Crystal	Space group	Functional	Reflectance at 450 nm [%]	Reflectance at 550 nm [%]	Reflectance at 633 nm [%]	Reflectance at 650 nm [%]
cubic Y6ScTe8	Fm-3m, #225	r2SCAN+rVV10	24	16	13	14
HfZrFeCo	F-43m	r2SCAN	50	52	50	49
hexagonal Ca5Rh19P12	P-62m, #189	r2SCAN	48	51	53	53
monoclinic Ca3AuGa3	C2/m, #12	r2SCAN	48	53	57	57
orthorhombic ScPd3Zn2	Cmmm, #65	r2SCAN	49	55	54	54
monoclinic Ba3Au4Al2	C2/m, #12	r2SCAN	44	50	54	56
Zr6C3ON2	C2/m	r2SCAN	19	42	66	68
tetragonal La4Ni3Al16	P4/mmm, #123	r2SCAN	61	58	57	57